In5P4As [I-4] / HSE06 hybrid DFT / calculated minimum vertical band gap 1.172 eV
MgCdHg2Te4 [R3m] / HSE12 / calculated minimum vertical band gap 0.999 eV